Simulation summary

## RuPS (P2₁/c, monoclinic), sulfur vacancy
r2SCAN with HSE06 band edges results
(−/2−) charge transition level above the VBM: 0.99 eV
(−/2−) charge transition level below the CBM: 0.24 eV

## 4H-SiC (P63mc), interstitial W
r2SCAN with HSE06 band edges results
(+/0) charge transition level above the VBM: 2.04 eV
(+/0) charge transition level below the CBM: 1.11 eV

## Al₂CuAgS₄ (I4̄2m, tetragonal), fluorine-for-sulfur substitution
r2SCAN with HSE06 band edges results
(+/−) charge transition level above the VBM: 1.49 eV
(+/−) charge transition level below the CBM: 1.09 eV

## HP2-SiS2 (P21/c), interstitial Si
HSE06 results
(4+/2+) charge transition level above the VBM: 0.09 eV
(4+/2+) charge transition level below the CBM: 3.78 eV
(2+/0) charge transition level above the VBM: 1.79 eV
(2+/0) charge transition level below the CBM: 2.07 eV
(0/−) charge transition level above the VBM: 2.94 eV
(0/−) charge transition level below the CBM: 0.92 eV